DFT results

| compound | symmetry | case | method | remark | result |
|---|---|---|---|---|---|
| Ruddlesden-Popper-type Sr4Ti3O10 | - | (001) film clamped to the lattice of SrRuO3, space group I4/mmm, the ideal Ruddlesden-Popper cell's axes a ≤ b, single domain at 0 K and fixed strain | r2SCAN+rVV10 with PBEsol's Born charges and ε∞ | this method missed its lab check; functionals disagree on whether it's polar | out-of-plane differential permittivity averaged over fields from −1 to +1 MV/cm 36.1; induced OOP polarization at a bias field of 1 MV/cm 3.11 μC/cm2; volumetric energy storage density (ESD) at 1 MV/cm applied across the film thickness 1.55 J/cm³ |
| bare TiN(100) | - | C atom (bonded to 3 H and C) of intact adsorbed EtOH, coverage 0.86 per nm² | r2SCAN ΔSCF on r2SCAN+rVV10 geometries | not checked against measurements; the hole is probably overscreened in this small cell | core-level C 1s binding-energy shift (relative to C bonded to 3 H and C in gaseous EtOH, after adding the adsorbate-free surface's work function) -1.54 eV; final-state (screening) part of the C 1s shift (relative to C bonded to 3 H and C in gaseous EtOH, after adding the adsorbate-free surface's work function) -2.12 eV |
| freestanding ZrO2 membrane with (111) faces and 5 cation layers, derived from the centrosymmetric Pbcn polymorph | - | Miller indices referred to a 5.0 × 5.6 × 5.2 Å cell, 1 HF adsorbed per 48 Å² surface cell on each side | one-shot HSE06 on r2SCAN+rVV10 orbitals and geometries | not checked against measurements; the Pbcn crystal isn't quite a minimum; it may have no barrier to the lower form; sensitive to the arrangement of H; only metastable | ionisation energy change ΔIE from the bare film (bulk band-edge reference, two-face average) 0.40 eV |
| amorphous In-Ga-Zn-O (In:Ga:Zn = 1:2:1) | - | O atom (neighbours Ga at 1.87 Å (which has 4 O), In at 2.11 Å (5 O), In at 2.22 Å (6 O), In at 2.58 Å (4 O); 2.07 Å from the defect) at an O vacancy (charge 0; the missing O was bonded to 3 In and 1 Ga; nearest metals In at 1.3 Å, Ga at 2.0 Å, In at 2.4 Å, In at 2.5 Å and Zn at 3.1 Å) | LAK ΔSCF on r2SCAN geometries | not checked against measurements; a learned potential made the glass | O 1s chemical shift in binding energy, referenced to the average of all O sites in the defect-free film 0.25 eV |
| reaction Ti(CH3CH(CH3)O)* + H* → Ti* + CH3CH(CH3)OH* on Si-terminated C49-TiSi2(021) (axes a < c < b) | - | - | r2SCAN+rVV10//rev-vdW-DF2 | the same calculation in rev-vdW-DF2 missed its lab check; only an estimate, as no saddle converged | activation barrier with respect to the separately adsorbed reactants 2.34 eV |
| gas-phase reaction SnCl4 + NH3 → SnCl3(NH2) + HCl | - | - | transition-state theory on ωB97M(2)//PBE0-D3(BJ) | not checked against measurements; the saddle lies below the separated products; the barrier from the reactants' complex may be much higher | log10 of the pseudo-first-order rate constant in s⁻¹ at 100 Pa of co-reactant and 200 °C -4.0; log10 of the pseudo-first-order rate constant in s⁻¹ at 100 Pa of co-reactant and 300 °C -2.8; log10 of the pseudo-first-order rate constant in s⁻¹ at 100 Pa of co-reactant and 400 °C -1.9 |
| β-Si3N4(0001) with NH2 and NH coverages of 6.0 and 6.0 nm⁻² | - | band of the scissor of NH2 bonded to Si (5 modes per cell) at the reacting site before the step Mo(CO)6 → Mo(CO)5* + CO, 1.5 nm² per periodic cell | PBEsol | not checked against measurements; rough, from few k-points | integrated IR absorption intensity per cell, summed over both in-plane polarisations 61 km/mol |
| tetragonal (P42/nmc) HfO2 with Tb on 12.5% of the cation sites and compensating vacancies on 3.12% of the O sites | - | stress-free, one quasi-random Hf28Tb4O62 cell | PBEsol | the same calculation in r2SCAN+rVV10 missed its lab check; the tetragonal cell is distorted, and is tetragonal only on average; the cell is held, and may deform if free | one third of the trace of the static dielectric tensor at fixed strain 35.6; smallest principal value of εr^S (static) 31.6; intermediate principal low-frequency dielectric constant at constant strain, ionic plus electronic 34.2; maximum principal static dielectric constant, strain-clamped 41.0 |
| gaseous CHFBr2 | - | name: dibromofluoromethane | ωB97M-V//ωB97X-D3(BJ) | not checked against measurements; spin-contaminated | anion VDE (anion is a weakly bound complex of fragments) 3.75 eV |
| gaseous RuI3⁺ | - | quintet, cation of: ruthenium triiodide | B2GP-PLYP-D3(BJ)//ωB97X-D3(BJ) | a ground state's spin is unsure | Eel(S = 1) − Eel(S = 2) 0.07 eV |
| HfO2 | Pca21 | N on O's site next to a vacancy of O, charge 0, spin 1/2, on the O site with 3 Hf at a mean 2.10 Å and the O site with 4 Hf at a mean 2.18 Å, about C1 symmetry, nucleus: O with 3 Hf at 2.04 to 2.13 Å, 3.23 Å from the atom with the most spin | PBEsol on HSE06 geometries | the electron may be partly the host's own | ¹⁷O Fermi contact term -12.8 MHz; anisotropic part b of the ¹⁷O hyperfine interaction (A∥ = a_iso + 2b) -3.54 MHz; ¹⁷O CQ 1.21 MHz; Voronoi spin population of the atom 0.050 electrons |
| Si(111), with one Cl on each top Si atom, then modified (Cl replaced by F: 5.2 per nm²) | - | recoil ejection of F from the surface, kick along the outward normal to the F atom, which has 1 F-Si bond to the surface and lies 0.45 Å below the highest atom, 1.15 nm² cell at 0 K, one trajectory after a recoil of 6.719 eV | r2SCAN molecular dynamics | - | mag. moment on the F (atomic spheres, 6.86 fs) 0.00 Bohr magnetons; mag. moment on the F (atomic spheres, 15.32 fs) 0.00 Bohr magnetons; mag. moment on the F (atomic spheres, 24.36 fs) 0.00 Bohr magnetons; mag. moment on the F (atomic spheres, 38.51 fs) 0.52 Bohr magnetons; mag. moment on the F (atomic spheres, 56.6 fs) 0.56 Bohr magnetons |
| one H sitting in an O vacancy of amorphous Ga-Zn oxide having Ga:Zn = 2:1 | - | total charge -1, r(H–Ga)₁ = 1.55 Å, r(H–Ga)₂ = 1.94 Å, r(H···O) = 2.44 Å to the nearest O | r2SCAN | a learned potential made the glass; this method's wavenumbers just missed their lab check | harmonic ν_max of H 2012 cm⁻¹; net Bader charge of H -0.46 e |
| Si(NH2)2(OH)-OSiH3 + OH⁻ reaction in water (Si–O cleavage, silicon oxynitride cluster model) | - | 3 additional explicit water molecules, 1 M etchant, associative mechanism | r2SCAN-D4/SMD//B3LYP-D4 | this method missed its lab check; the change with temperature is unreliable | log10 of the per-bond transition state theory rate in s⁻¹ at 80 °C in 1 M etchant 4.4 |
| wurtzite Al0.75Sc0.25N with Y on 2.08% of the cation sites | - | stress-free, one quasi-random Al35Sc12YN48 cell | r2SCAN+rVV10 | - | calculated density 3.421 g/cm3; effective frequency of polar phonons polarised perpendicular to c 618 cm⁻¹; effective polar phonon frequency along c 510 cm⁻¹ |
| pair of neutral Nb and Ta atoms in vacuum | - | lowest-lying state found, measured from the free-atom dissociation limit | scalar-relativistic ωB97M-V | not checked against measurements; lacks spin-orbit coupling, which matters here | interaction energy at a separation of 1.8 Å -0.572 eV; interaction energy at a separation of 2 Å -2.687 eV |
| gas-phase negative ion formation via e⁻ + WCl2Br2 → WCl2Br⁻ + Br | - | - | PBE0-D3(BJ)//ωB97X-D3(BJ) | not checked against measurements | thermochemical threshold Eth(0 K) 1.40 eV |
| vitreous MgAl2O4 | - | reaction Al-O + H2O → Al-OH + H-O of one molecule with one Al-O bond, for one representative 1.78 Å Al–O bond, attacked Al coordinated by 4 O, leaving O by 3 Al, at 112° and 117° to the breaking bond | r2SCAN+rVV10 | this method missed its lab check on reaction energies; a learned potential made the glass; other bonds change too; the search is unsure in glasses with a metal; the attacked bond doesn't fully break | reaction Gibbs energy at 25 °C and 1 bar partial pressure of each gas 1.37 eV; reaction Gibbs energy at 400 °C and 1 bar partial pressure of each gas 2.03 eV; reaction Gibbs energy at 900 °C and 1 bar partial pressure of each gas 2.88 eV |
| loss of CHF2 from gas-phase CF3CH2OCF2CHF2⁺ to form CF3CH2OCF2⁺ | - | parent molecule: 1,1,2,2-tetrafluoroethyl 2,2,2-trifluoroethyl ether | ωB97M-V//ωB97X-D3(BJ) | not checked against measurements | ΔE_diss(0 K) 0.50 eV |
| a-SiO2 (4.1 OH/nm²) | - | band of the antisymmetric C-H stretch of CH3 bonded to O (4 modes per cell) at the reacting site after the step O-H* + SiPh(OMe)3 → O-SiPh(OMe)2* + MeOH, 1.5 nm² per periodic cell | rev-vdW-DF2 | not checked against measurements; one small patch, and a learned potential made the glass; the product may have lower forms | IIR per cell (E ⊥ surface) 25 km/mol |
| polar orthorhombic (Pca21) HfO2 with Y on 12.5% of the cation sites and Ta on 12.5% of the cation sites | - | stress-free, one quasi-random Hf24Y4Ta4O64 cell, single domain, axis 1 the long one and 3 along the polarization as counted from fluorite | PBEsol | not checked against measurements | d33 -2.4 pm/V; d31 -3.4 pm/V; d32 -1.7 pm/V; d15 -3.0 pm/V; d24 8.6 pm/V; d33,f of a substrate-clamped film along the c axis -3.97 pm/V |
| gas-phase reaction [Al(OiPr)3]2 → 2 Al(OiPr)3 | - | - | ωB97M(2)//PBE0-D3(BJ) | not checked against measurements | ΔH_diss at 298 K 280.8 kJ mol⁻¹ |
| NH2 adsorbed on Ni/Si-terminated NiSi(111) | - | slab cell with a surface area of 1.16 nm² | optB88-vdW//rev-vdW-DF2 | not checked against measurements; the surface itself rearranges | adlayer formation energy per adsorbate at 12.1/nm², with gaseous NH3 and H2 as reference states -0.44 eV |
| perovskite BaTiO3 with 5 Ca for Ba in 8 formula units | - | one quasi-random cell, stress-free, space group Pmm2, pseudocubic axes a ≤ b ≤ c, single domain at 0 K and fixed strain | r2SCAN+rVV10 with PBEsol's Born charges and ε∞ | this method missed its lab check; the perovskite cell's tilts and polarity may come from its cation order; the cell is polar, so this may be a frozen ferroelectric's response | effective dielectric constant along the a axis over a ±1 MV/cm field range 127; polarization change ΔP along a under an applied field of 1 MV/cm 11.16 μC/cm2; a-axis stored energy density U at 1 MV/cm 5.03 J/cm³ |
| gas-phase ligand exchange SiH2Cl2 + Al(N(CH3)2)3 → SiH2ClN(CH3)2 + Al(N(CH3)2)2Cl | - | - | PBE0-D3(BJ)//ωB97X-D3(BJ) | not checked against measurements | ΔrH(298 K) -61.5 kJ mol⁻¹ |
| Mo(110)-(2×1) with 0.5 ML of O in threefold hollow sites | - | Hf atom (bonded to 4 Cl, and to 2 O of the surface) of intact adsorbed HfCl4, coverage 0.89 × 10¹⁴ cm⁻² | PBEsol ΔSCF on r2SCAN+rVV10 geometries | not checked against measurements; at best metastable, as a reacted form is lower; less sure for a transition metal in a compound | Hf 4f7/2 binding energy shift relative to Hf bonded to 4 Cl in gas-phase HfCl4, with the work function of the adsorbate-free surface added -2.37 eV |
| gas-phase reaction tmeda → CH3N(CH3)CHCH2 + HN(CH3)2 | - | tmeda: tetramethylethylenediamine | PBE0-D3(BJ) | the same calculation in ωB97M-V missed its lab check on main-group barriers | enthalpy of activation at 298 K for a single step 252.9 kJ mol⁻¹; activation entropy at 298 K and 1 bar (one step) 8 J/(mol K) |
| (-111) surface of β-ZrF4 | - | reaction Zr(PMe3)2* + 4 F* → Zr vacancy + ZrF4(PMe3)2(g) at a top Zr atom (originally bonded to 6 F), 1.80 nm² slab cell | rev-vdW-DF2//r2SCAN+rVV10 | not checked against measurements; a state may be metastable | desorption energy of the etching product 2.11 eV |
| gas-phase dissociative ionization e⁻ + Rh(Me-amd)(CO) → Rh(Me-amd)⁺ + CO + 2 e⁻ | - | Me-amd: N,N'-dimethylacetamidinato | PBE0-D3(BJ)//ωB97X-D3(BJ) | not checked against measurements | thermochemical threshold Eth(0 K) 8.69 eV |
| reaction cyclo[C(CH(CH3)2)CHCH2C(CH3)CHCH]* → cymene* + H* on Ru(10-11) | - | cymene: p-cymene | optB88-vdW//rev-vdW-DF2 | not checked against measurements | reaction energy with each species adsorbed separately -0.69 eV |
| hydroxylated α-Al2O3(0001), with 15.3 bridging OH per nm² | - | F atom (bonded to B; accepting 2 H bonds from O; one of 3 alike) of intact adsorbed BF3, coverage 0.73 per nm² | HSE06 ΔSCF on r2SCAN+rVV10 geometries | not checked against measurements | EB(F 1s) − EB(F 1s, F bonded to B in BF3 gas) -4.31 eV |
| junction of two C49-phase ZrSi2(001) electrodes separated by a layer of F with an areal density of 7.3 atoms nm⁻² | - | bottom-to-top order, close-packed directions parallel | LAK + Landauer transport | the same calculation in r2SCAN missed its lab check on sharp joins of pure metals; an idealized interface; may not be converged; a lower structure may exist | resistance-area product 11.0 fΩ m²; mean reflection coefficient for electrons 80.4 %; Landauer G/A 0.07301 ×10¹⁵ S/m² |